| Compound | Space group | Theory | Transverse sound velocity vt of the polycrystalline aggregate [km/s] | Debye temperature from elastic constants [K] |
|---|---|---|---|---|
| orthorhombic N2VW | No. 25 | DFT-LDA | 4.644 | 733.7 |
| trigonal ordered Ga0.125Al0.875P | No. 156 | GGA-PBEsol | 4.174 | 506.5 |
| monoclinic ordered Lu2Te1.5S1.5 | No. 6 | GGA-PBEsol | 1.746 | 191.0 |
| triclinic Ag4S3SeSn2Te2 | No. 1 | GGA-PBEsol | 1.525 | 171.3 |
| tetragonal CoMo4Nb3 | No. 123 | GGA-PBEsol | 2.892 | 388.0 |
| orthorhombic Ga3Ir3LiMg2Ni3 | No. 44 | PET-OMat-S (machine-learned potential) | 2.328 | 327.6 |
| rhombohedral Ag3LiSSe3Ti | No. 160 | GGA-PBEsol | 1.641 | 190.6 |
| tetragonal AlCTiY2 | No. 123 | DFT-LDA | 4.093 | 502.9 |